Calculated properties

Crystal  Space group  Method  Result
cubic HfO<sub>2</sub>  -  r2SCAN  energy of the self-trapped electron level below the conduction band edge 0.87 eV; electron self-trapping energy 0.14 eV; electron self-trapping energy at a metal or metalloid site 0.14 eV
Ca<sub>2</sub>HfO<sub>4</sub>  #55  r2SCAN  energy of the self-trapped electron level below the conduction band edge 0.79 eV; electron self-trapping energy 0.07 eV